Simulation summary

We ran HSE06 with independent particles on Cu6 Nb1 Ta1 Te8 (P-4m2) (wavelength: 270) and found that its absorption coefficient at 270 nm on HSE06's bands is 84.47 per μm and its electronic permittivity by independent particles on HSE06's bands is 8.91.